First-principles data

Task: estimate the r2SCAN result for tetragonal CrSi3Ti4 (space group I4/mcm, tetragonal).
Answer: electrons per atom (filled shells, Ti 3d) 3.0, band centre from the Fermi level (filled shells, Ti 3d) -1.72 eV, electrons per atom (filled shells, Cr 3d) 5.2, band centre from the Fermi level (filled shells, Cr 3d) -2.19 eV, electrons per atom (filled shells, Si 3p) 3.2 and band centre from the Fermi level (filled shells, Si 3p) -3.32 eV

Task: estimate the r2SCAN+U result for BaFeNpO5 (space group C2/c).
Answer: electrons per atom (filled shells, Np 5f) 3.5, band centre from the valence band top (filled shells, Np 5f) -2.77 eV, electrons per atom (filled shells, O 2p) 4.8 and band centre from the valence band top (filled shells, O 2p) -3.57 eV

Task: estimate the r2SCAN+U+rVV10 result for orthorhombic Br4Cs2Mn (space group Pnma, orthorhombic).
Answer: electrons per atom (filled shells, Cs 5p) 6.0, band centre from the valence band top (filled shells, Cs 5p) -7.06 eV, electrons per atom (filled shells, Mn 3d) 5.2, band centre from the valence band top (filled shells, Mn 3d) -2.90 eV, electrons per atom (filled shells, Br 4p) 5.7 and band centre from the valence band top (filled shells, Br 4p) -1.54 eV

Task: estimate the r2SCAN result for monoclinic Ag2InSc8 (space group C2/m, monoclinic).
Answer: electrons per atom (filled shells, Sc 3d) 1.9, band centre from the Fermi level (filled shells, Sc 3d) -1.03 eV, electrons per atom (filled shells, Ag 4d) 9.7, band centre from the Fermi level (filled shells, Ag 4d) -5.46 eV, electrons per atom (filled shells, In 5s) 1.3 and band centre from the Fermi level (filled shells, In 5s) -5.76 eV

Task: estimate the r2SCAN result for tetragonal Ag2In2Sr (space group I4/mmm, tetragonal).
Answer: electrons per atom (filled shells, Ag 4d) 9.8, band centre from the Fermi level (filled shells, Ag 4d) -5.04 eV, electrons per atom (filled shells, In 5s) 1.3, band centre from the Fermi level (filled shells, In 5s) -5.38 eV, electrons per atom (filled shells, In 5p) 2.4 and band centre from the Fermi level (filled shells, In 5p) -2.58 eV

Task: estimate the r2SCAN result for orthorhombic Ca2PdRuSn4 (space group Amm2, orthorhombic).
Answer: electrons per atom (filled shells, Sn 5p) 2.9 and band centre from the Fermi level (filled shells, Sn 5p) -3.01 eV

Task: estimate the r2SCAN result for tetragonal Ge3La2O2Y4 (space group I4/mmm, tetragonal).
Answer: electrons per atom (filled shells, Ge 4s) 1.4, band centre from the Fermi level (filled shells, Ge 4s) -8.21 eV, electrons per atom (filled shells, Ge 4p) 3.2, band centre from the Fermi level (filled shells, Ge 4p) -1.96 eV, electrons per atom (filled shells, O 2p) 4.9 and band centre from the Fermi level (filled shells, O 2p) -5.65 eV

Task: estimate the r2SCAN+U result for triclinic F6FeSr (space group P-1, triclinic).
Answer: electrons per atom (filled shells, Fe 3d) 5.4, band centre from the valence band top (filled shells, Fe 3d) -6.00 eV, electrons per atom (filled shells, F 2p) 5.6 and band centre from the valence band top (filled shells, F 2p) -2.76 eV

Q: What does r2SCAN give for monoclinic Eu5Pd2 (space group C2/c, monoclinic)?
A: The electrons per atom (filled shells, Eu 5d) is 1.4, the band centre from the Fermi level (filled shells, Eu 5d) is -1.56 eV, the electrons per atom (filled shells, Eu 4f) is 6.9, the band centre from the Fermi level (filled shells, Eu 4f) is -0.45 eV, the electrons per atom (filled shells, Pd 4d) is 9.3 and the band centre from the Fermi level (filled shells, Pd 4d) is -3.13 eV.

Task: estimate the r2SCAN result for Ag2Ru2O7 (space group Fd-3m).
Answer: electrons per atom (filled shells, Ag 4d) 9.5, band centre from the Fermi level (filled shells, Ag 4d) -2.69 eV, electrons per atom (filled shells, Ru 4d) 5.6, band centre from the Fermi level (filled shells, Ru 4d) -4.45 eV, electrons per atom (filled shells, O 2p) 4.8 and band centre from the Fermi level (filled shells, O 2p) -3.72 eV

Q: What does r2SCAN give for cubic CeMnNi4 (space group F-43m, cubic)?
A: The electrons per atom (filled shells, Ce 5d) is 3.2, the band centre from the Fermi level (filled shells, Ce 5d) is -2.93 eV, the electrons per atom (filled shells, Ce 4f) is 1.1, the band centre from the Fermi level (filled shells, Ce 4f) is -1.17 eV, the electrons per atom (filled shells, Mn 3d) is 5.4 and the band centre from the Fermi level (filled shells, Mn 3d) is -3.35 eV.

Task: estimate the r2SCAN+rVV10 result for Hg(NH2)Cl (space group Pmma).
Answer: electrons per atom (filled shells, Hg 5d) 9.8, band centre from the valence band top (filled shells, Hg 5d) -5.55 eV, electrons per atom (filled shells, N 2p) 4.4, band centre from the valence band top (filled shells, N 2p) -5.06 eV, electrons per atom (filled shells, H 1s) 0.4 and band centre from the valence band top (filled shells, H 1s) -6.57 eV

Task: estimate the r2SCAN result for orthorhombic Mo2SnTi (space group Ama2, orthorhombic).
Answer: electrons per atom (filled shells, Ti 3d) 2.9, band centre from the Fermi level (filled shells, Ti 3d) -1.61 eV, electrons per atom (filled shells, Mo 4d) 5.4, band centre from the Fermi level (filled shells, Mo 4d) -2.11 eV, electrons per atom (filled shells, Sn 5s) 1.2 and band centre from the Fermi level (filled shells, Sn 5s) -8.58 eV

Task: estimate the r2SCAN+U result for CoPt3O6 (space group Cmmm).
Answer: electrons per atom (filled shells, Co 3d) 7.2, band centre from the valence band top (filled shells, Co 3d) -4.03 eV, electrons per atom (filled shells, Pt 5d) 7.9, band centre from the valence band top (filled shells, Pt 5d) -4.17 eV, electrons per atom (filled shells, O 2p) 4.9 and band centre from the valence band top (filled shells, O 2p) -5.50 eV

Task: estimate the r2SCAN result for tetragonal BaIn2Mg4 (space group P42/mnm, tetragonal).
Answer: electrons per atom (filled shells, Ba 5p) 6.0, band centre from the Fermi level (filled shells, Ba 5p) -13.76 eV, electrons per atom (filled shells, In 5s) 1.7, band centre from the Fermi level (filled shells, In 5s) -5.58 eV, electrons per atom (filled shells, In 5p) 3.7 and band centre from the Fermi level (filled shells, In 5p) -1.77 eV

Task: estimate the r2SCAN+rVV10 result for In2Se3 (space group I41/amd).
Answer: electrons per atom (filled shells, In 5s) 1.0, band centre from the valence band top (filled shells, In 5s) -5.67 eV, electrons per atom (filled shells, In 5p) 1.6, electrons per atom (filled shells, Se 4p) 4.5 and band centre from the valence band top (filled shells, Se 4p) -2.05 eV

Q: What does r2SCAN+rVV10 give for monoclinic Br2IPb (space group C2/m, monoclinic)?
A: The electrons per atom (filled shells, Pb 6s) is 2.0, the band centre from the valence band top (filled shells, Pb 6s) is -6.81 eV, the electrons per atom (filled shells, Pb 6p) is 1.4, the electrons per atom (filled shells, I 5p) is 5.0, the band centre from the valence band top (filled shells, I 5p) is -1.88 eV and the electrons per atom (filled shells, Br 4p) is 5.4.

Task: estimate the r2SCAN+rVV10 result for triclinic C28H22Br4O4 (space group P-1, triclinic).
Answer: electrons per atom (filled shells, Br 4p) 5.0 and band centre from the valence band top (filled shells, Br 4p) -2.95 eV

Q: What does r2SCAN give for CoNiGa2 (space group P4/mmm)?
A: The electrons per atom (filled shells, Ga 4p) is 2.4 and the band centre from the Fermi level (filled shells, Ga 4p) is -4.76 eV.

Task: estimate the r2SCAN result for orthorhombic NaO3 (space group Imm2, orthorhombic).
Answer: electrons per atom (filled shells, O 2p) 4.0 and band centre from the valence band top (filled shells, O 2p) -3.85 eV

Task: estimate the r2SCAN result for hexagonal Pd3Pt3Ti2 (space group P63/mmc, hexagonal).
Answer: electrons per atom (filled shells, Ti 3d) 2.7, band centre from the Fermi level (filled shells, Ti 3d) -2.91 eV, electrons per atom (filled shells, Pd 4d) 9.3, band centre from the Fermi level (filled shells, Pd 4d) -3.38 eV, electrons per atom (filled shells, Pt 5d) 8.9 and band centre from the Fermi level (filled shells, Pt 5d) -3.81 eV

Q: What does r2SCAN give for orthorhombic Cu3Y2 (space group Cmcm, orthorhombic)?
A: The electrons per atom (filled shells, Y 4d) is 2.2, the band centre from the Fermi level (filled shells, Y 4d) is -2.09 eV, the electrons per atom (filled shells, Cu 3d) is 9.7 and the band centre from the Fermi level (filled shells, Cu 3d) is -3.32 eV.

Q: What does r2SCAN give for tetragonal HfIn2Pd5 (space group I4/mmm, tetragonal)?
A: The electrons per atom (filled shells, In 5p) is 2.2 and the band centre from the Fermi level (filled shells, In 5p) is -4.05 eV.

Q: What does r2SCAN give for tetragonal LaMg8Pd4 (space group I4/mmm, tetragonal)?
A: The electrons per atom (filled shells, La 5d) is 2.9, the band centre from the Fermi level (filled shells, La 5d) is -1.62 eV, the electrons per atom (filled shells, La 4f) is 0.1, the band centre from the Fermi level (filled shells, La 4f) is -1.77 eV, the electrons per atom (filled shells, Pd 4d) is 9.6 and the band centre from the Fermi level (filled shells, Pd 4d) is -3.09 eV.